## rhombohedral PtS4W [R3m, no. 160]
PBE+D3(BJ) results
average DOS within approximately ±0.2 eV of the Fermi level: 0.476 states/eV per atom